formula	symmetry	system	functional	remark	smallest-magnitude principal value of the ¹⁷O hyperfine tensor [MHz]	intermediate-magnitude principal value of the ¹⁷O hyperfine tensor [MHz]	largest-magnitude principal value of the ¹⁷O hyperfine tensor [MHz]	core correction A$_{1c}$ to the ¹⁷O Fermi-contact hyperfine coupling [MHz]
monoclinic zirconia	-	barium dopant on a zirconium site, charge -1, spin 1/2, about C1 symmetry, nucleus: O with 1 O at 2.05 Å and 4 Zr at 2.14 to 2.74 Å, with the most spin	HSE06	this charge is never the stable one	0.39	-1.16	-254	73.1
A-type lanthanum oxide	-	germanium–aluminum complex (Ge$_{La}$–Al$_{La}$), charge 0, spin 1/2, about C1 symmetry, nucleus: O with 5 La at 2.46 to 2.87 Å, 2.96 Å from the atom with the most spin	HSE06	this charge is never the stable one	-11.2	-11.3	-33.7	6.31
HfO2	Pca21	Zr on Hf's site next to interstitial O, charge +1, spin 1/2, about C1 symmetry, nucleus: O with 3 Hf at 2.06 to 2.15 Å, 2.54 Å from the atom with the most spin	HSE06	this charge is never the stable one; the electron may be partly the host's own	-2.13	-2.29	-21.0	5.08
HZO	Pc	hydrogen–tungsten complex (H$_{i}$–W$_{Hf}$), polar orthorhombic phase, Hf and Zr in alternate (001) planes, charge +1, spin 1, about C1 symmetry, nucleus: O with 1 W at 2.07 Å, 2 Zr at 2.15 to 2.28 Å and 1 Hf at 2.23 Å, 2.07 Å from the atom with the most spin	HSE06	-	0.37	-2.90	5.63	1.90